## Ga$_2$Se$_5$ [I4/m]
DFT-PBEsol results
remark: doubtful
hole mass (harmonic mean over directions): 0.551 m_e

## CsRbTe [P4/nmm]
PBEsol+D3 results
volume: 48 Å³ per atom

## NPdV$_3$ [Pm-3m]
hybrid DFT (HSE06) results
Poisson's ratio (Hill average): 0.419
longitudinal speed of sound in a polycrystal: 6.428 km/s
transverse speed of sound in a polycrystal: 2.396 km/s
elastic Debye temperature: 356.1 K

## Ti2CGe MAX phase [P63/mmc], +1.5% biaxial strain in the (10-10) plane
r2SCAN+D3(BJ)-ATM results
volume: 13 Å³ per atom

## Cd$_2$Hg$_2$SeTe$_3$ [Amm2]
DFT-PBEsol results
lowest optical phonon at the zone centre (negative if imaginary): 19.02 cm⁻¹
mean lattice thermal conductivity at 300 K: 1.376 W/(m K)
mean lattice thermal conductivity at 300 K with a single isotope of each element: 1.380 W/(m K)

## S$_2$Se$_2$Sn$_5$Te [R3m]
PET-OMat-S (machine-learned potential) results
volume: 28 Å³ per atom

## NbSn2 [I4/mmm]
BEEF-vdW results
remark: doubtful: it includes the strain energy of another functional's geometry
formation energy: 0.0 eV per atom

## CrCu$_8$ [I4/mmm]
hybrid DFT (HSE06) results
magnetic moment: 0.5 μB per atom